First-principles data

Task: estimate the DFT (PBE) result for Ni4 Sc1 Zn3 (space group P4/mmm).
Answer: magnetization M 0.00 Bohr magnetons per atom

Task: estimate the r2SCAN+U result for Co2 Ge3 O8 (space group R$\bar{3}$m).
Answer: magnetization M 0.00 Bohr magnetons per atom

Q: What does LAK give for Al1 K1 Mg1 P2 (space group I$\bar{4}$m2)?
A: The magnetization M is 0.00 Bohr magnetons per atom.

Task: estimate the DFT (r2SCAN) result for I1 Ir1 Sb1 (space group P2$_1$/c).
Answer: magnetization M 0.00 Bohr magnetons per atom

Task: estimate the DFT (PBEsol) result for Ca1 Co1 Si1 (space group P4/nmm).
Answer: magnetization M 0.00 Bohr magnetons per atom

Task: estimate the DFT (r2SCAN) result for Ba1 Pd1 S2 (space group Cmcm).
Answer: magnetization M 0.00 Bohr magnetons per atom

Task: estimate the r2SCAN+rVV10 result for La2 Na3 Sb3 (space group R$\bar{3}$m).
Answer: magnetization M 0.00 Bohr magnetons per atom

Q: What does r2SCAN+rVV10 give for Cr2 K1 O4 (space group Pmmn) (remark: the magnetic order is undecided)?
A: The magnetization M is 0.71 Bohr magnetons per atom.

Task: estimate the DFT (r2SCAN) result for La1 Ni2 Sn2 (space group I4/mmm).
Answer: magnetization M 0.00 Bohr magnetons per atom

Task: estimate the hybrid DFT (HSE06) result for BaLu2SnO6 (space group R3).
Answer: magnetization M 0.00 Bohr magnetons per atom

Q: What does DFT (r2SCAN) give for CoTi2O5 (space group Cmcm)?
A: The magnetization M is 0.00 Bohr magnetons per atom.

Task: estimate the DFT (r2SCAN) result for B4 Mn3 (space group Immm).
Answer: magnetization M 1.00 Bohr magnetons per atom

Q: What does DFT (r2SCAN) give for Ba2PbCeO6 (space group I4/m)?
A: The magnetization M is 0.00 Bohr magnetons per atom.

Q: What does DFT (r2SCAN) give for Al9 Ba5 (space group R$\bar{3}$m)?
A: The magnetization M is 0.00 Bohr magnetons per atom.

Q: What does DFT (PBEsol) give for Rb3Tl7S5 (space group P1)?
A: The magnetization M is 0.00 Bohr magnetons per atom.

Task: estimate the r2SCAN+rVV10 result for F7 Lu2 Rb1 (space group Pmmn).
Answer: magnetization M 0.00 Bohr magnetons per atom

Task: estimate the r2SCAN+U result for Ca1 K1 Mn1 O4 (space group Fdd2) (remark: the magnetic order is undecided).
Answer: magnetization M 0.29 Bohr magnetons per atom

Task: estimate the DFT (r2SCAN) result for Pd3Pb2Se2 (space group R-3m).
Answer: magnetization M 0.00 Bohr magnetons per atom

Task: estimate the r2SCAN+U result for cobalt(IV) fluoride (CoF$_4$) (space group Fdd2).
Answer: magnetization M 0.00 Bohr magnetons per atom

Q: What does r2SCAN+U give for CsW2O6 (space group Imma)?
A: The magnetization M is 0.11 Bohr magnetons per atom.

Q: What does DFT (r2SCAN) give for Sc3RhC4 (space group C2/m)?
A: The magnetization M is 0.00 Bohr magnetons per atom.

Task: estimate the r2SCAN+D3 result for hafnium triselenide (HfSe$_3$) (space group P2$_1$/m).
Answer: magnetization M 0.00 Bohr magnetons per atom

Task: estimate the DFT (r2SCAN) result for Ag1 Na3 Te2 (space group R$\bar{3}$c).
Answer: magnetization M 0.00 Bohr magnetons per atom

Q: What does r2SCAN+rVV10 give for Ni2MnS3 (space group P63/mmc)?
A: The magnetization M is 0.00 Bohr magnetons per atom.

Task: estimate the HSEsol result for Br3 Cu2 Tl1 (space group Cmcm).
Answer: magnetization M 0.00 Bohr magnetons per atom

Task: estimate the DFT (r2SCAN) result for Be4 F6 O1 (space group C2).
Answer: magnetization M 0.00 Bohr magnetons per atom

Task: estimate the DFT (r2SCAN) result for L12 CoNi$_3$ (space group Pm$\bar{3}$m).
Answer: magnetization M 1.02 Bohr magnetons per atom
In the lab, Co0.25Ni0.75 (alloy, fcc, Fm-3m) shows a saturation moment per atom of 0.876 μB (298 K).

Task: estimate the HSEsol result for Ac1 Cu2 La1 Te4 (space group C2/m).
Answer: magnetization M 0.00 Bohr magnetons per atom

Task: estimate the DFT (PBE) result for Be2 Co2 Lu1 (space group I4/mmm).
Answer: magnetization M 0.00 Bohr magnetons per atom

Task: estimate the r2SCAN+U result for lithium cobalt fluorosulfate (LiCo(SO$_4$)F) (space group P$\bar{1}$).
Answer: magnetization M 0.00 Bohr magnetons per atom

Task: estimate the DFT (PBE) result for Fe1 Rh2 Sc1 (space group P4/mmm).
Answer: magnetization M 0.00 Bohr magnetons per atom

Task: estimate the DFT (r2SCAN) result for Os3 Ta2 V1 (space group P6$_3$/mmc).
Answer: magnetization M 0.00 Bohr magnetons per atom